DFT results

the aqueous cleavage of the Si-N bond of Si(NH2)2(OH)-NH2 (a cluster model of silicon nitride) by H3PO4 with H3O⁺, 3 further explicit waters, etchant at 1 mol/L, its parts already together, associative path / r2SCAN-D4/SMD//B3LYP-D4 (remark: this method missed its lab check) / Gibbs energy of the fourth intermediate relative to the separated reactants (adduct, 25 °C): -145.4 kJ/mol / Gibbs energy of the fifth transition state relative to the separated reactants (Si-N breaks, 25 °C): -102.9 kJ/mol / Gibbs energy of the product complex relative to the separated reactants (25 °C): -183.1 kJ/mol